Simulation summary

rev-vdW-DF2 gives a pseudomorphic Pd overlayer on V(110) (remark: the same calculation in r2SCAN+rVV10 missed its lab check on wetting) a wetting energy per atom for monolayer 1 (relative to unstrained bulk metal, negative if wetting is favorable) of -0.84 eV, a ΔEf (ML 2) per atom vs. unstrained bulk metal of 0.17 eV, a ΔEf (ML 3) per atom vs. unstrained bulk metal of 0.17 eV, a surface energy change Δγ at 1 ML, with the film metal referenced to its bulk of -2.14 J/m2, a first-layer binding energy per atom with respect to isolated gas-phase atoms (positive if bound) of 4.86 eV and an energy per atom to bury the first monolayer beneath the top substrate layer of 0.85 eV.
RPBE gives pseudomorphic V on Al(100) (remark: the same calculation in r2SCAN+rVV10 missed its lab check on wetting) a wetting energy per atom for monolayer 1 (relative to unstrained bulk metal, negative if wetting is favorable) of 0.82 eV, a ΔEf (ML 2) per atom vs. unstrained bulk metal of -0.10 eV, a ΔEf (ML 3) per atom vs. unstrained bulk metal of 0.04 eV, a surface energy change Δγ at 1 ML, with the film metal referenced to its bulk of 1.59 J/m2, a first-layer binding energy per atom with respect to isolated gas-phase atoms (positive if bound) of 4.01 eV and an energy per atom to bury the first monolayer beneath the top substrate layer of -0.97 eV.
PBEsol gives a pseudomorphic Pt overlayer on Rh(100) (remark: the same calculation in r2SCAN+rVV10 missed its lab check on wetting) a wetting energy per atom for monolayer 1 (relative to unstrained bulk metal, negative if wetting is favorable) of -0.38 eV, a ΔEf (ML 2) per atom vs. unstrained bulk metal of 0.06 eV, a ΔEf (ML 3) per atom vs. unstrained bulk metal of 0.07 eV, a surface energy change Δγ at 1 ML, with the film metal referenced to its bulk of -0.85 J/m2 and an energy per atom to bury the first monolayer beneath the top substrate layer of 0.41 eV.
r2SCAN+rVV10 predicts that an iridium film strained to the in-plane lattice constant of monolayer WS2 (remark: this method missed its lab check on wetting) has a wetting energy per atom for monolayer 1 (relative to unstrained bulk metal, negative if wetting is favorable) of 3.13 eV, a ΔEf (ML 2) per atom vs. unstrained bulk metal of 0.74 eV, a ΔEf (ML 3) per atom vs. unstrained bulk metal of 0.71 eV, a surface energy change Δγ at 1 ML, with the film metal referenced to its bulk of 5.76 J/m2 and a first-layer binding energy per atom with respect to isolated gas-phase atoms (positive if bound) of 4.45 eV.